r²SCAN gives C on O's site with added H near the interface of amorphous Al2O3 on amorphous InGa3Zn2O8 (1.8 Å into the amorphous InGa3Zn2O8 from interface 1) (remark: one site in one model; includes a wider rearrangement of the stack; an unsure charge correction; its depth differs with its charge; the passivant doesn't stay bonded at the defect; not checked against measurements) a binding energy (positive if bound) relative to interstitial H 5.5 Å into the amorphous InGa3Zn2O8, Fermi level at the VBM of amorphous InGa3Zn2O8 of -0.89 eV, a binding energy relative to interstitial H 5.5 Å into amorphous InGa3Zn2O8, bound positive, midgap Fermi level of amorphous InGa3Zn2O8 of -0.89 eV and a hydrogen binding energy with respect to interstitial H 5.5 Å into amorphous InGa3Zn2O8 (positive = bound), Fermi level at the conduction-band minimum of amorphous InGa3Zn2O8 of -0.89 eV.